First-principles data

formula  system  functional  remark  ⁸⁹Y isotropic hyperfine coupling constant [MHz]  axial component b of the ⁸⁹Y hyperfine tensor (where A∥ = a + 2b) [MHz]
C-type Y₂O₃  point defect Bi(Y), charge -3, spin 1/2, on the Y site with 6 O at a mean 2.28 Å, about C1 symmetry, nucleus: Y with 6 O at 2.13 to 2.48 Å, 3.28 Å from the atom with the most spin  PBEsol on HSE06 geometries  this charge is never the stable one; the isotropic part lacks core polarization  -14.7  -2.22